Calculated properties

AsB4Ga2Sb5 in Pmm2 was studied in MACE-MPA-0 (machine-learned potential), where its lowest ω_opt(Γ) (< 0 if imaginary) equals 51.76 1/cm.

Within DFT (PBEsol), Rb5RhSO2 in P4/mmm is found to have a lowest ω_opt(Γ) (< 0 if imaginary) of 13.47 1/cm.

Within DFT (PBEsol), CCdCsFO3 in P-6m2 is found to have a lowest ω_opt(Γ) (< 0 if imaginary) of -294.0 1/cm, a mean clamped-ion dielectric constant of 3.149 and an orientationally averaged refractive index in the long-wavelength limit of 1.774.

Co3MoSi5 in I-4m2 was studied in GFN1-xTB (tight binding), where its lowest ω_opt(Γ) (< 0 if imaginary) equals 82.34 1/cm.

Within SG4, Ag3AuS2 in R32 is found to have a lowest ω_opt(Γ) (< 0 if imaginary) of 33.86 1/cm, a mean clamped-ion dielectric constant of 8.951 and an orientationally averaged refractive index in the long-wavelength limit of 2.992.

Within DFT (LDA), CdS3Sn2 in I4/mmm is found to have a lowest ω_opt(Γ) (< 0 if imaginary) of 16.46 1/cm.

Ag2CoSc3 in Cmmm was studied in DFT (LDA), where its lowest ω_opt(Γ) (< 0 if imaginary) equals 49.56 1/cm.

Within MACE-MPA-0 (machine-learned potential), Co3Ni3RuTi in Amm2 is found to have a lowest ω_opt(Γ) (< 0 if imaginary) of -129.0 1/cm.

Within DFT (PBEsol), MoRu2Zn in Fm-3m is found to have a lowest ω_opt(Γ) (< 0 if imaginary) of 144.5 1/cm.

Within SevenNet-l3i5 (machine-learned potential), YTiNi in Pnma (remark: doubtful: it relaxed to a cell whose proportions differ from the given one's by over 8%) is found to have a lowest ω_opt(Γ) (< 0 if imaginary) of 63.84 1/cm.

Ca2FeHfO6 in Fm-3m was studied in DFT (PBEsol), where its lowest ω_opt(Γ) (< 0 if imaginary) equals -193.1 1/cm.

Al3As4In4Sb3 in R3m was studied in PET-OMAD-S (machine-learned potential), where its lowest ω_opt(Γ) (< 0 if imaginary) equals 21.86 1/cm.